DFT results

α-quartz SiO2(0001) with 9.7 OH per nm², all in geminal Si(OH)2 pairs, etch step (*O)2SiF(OH) + HF(g) + HF(g) → (*O)SiF2(OH) + *OH + HF(g) (HF breaking the Si-O back bond, with a second HF as the proton's relay), surface unit cell of 1.44 nm² by r²SCAN+rVV10 (remark: not checked against measurements) → initial-state coadsorption energy E_coads for both molecules (negative values indicate binding) -1.19 eV, reaction energy from the separated reactants to the separated products -0.13 eV, ΔE_rxn (separated reactants → separated products, most favourable site found) -0.40 eV, reaction energy to the adsorbed products, referenced to the separated reactants, excluding desorption -0.70 eV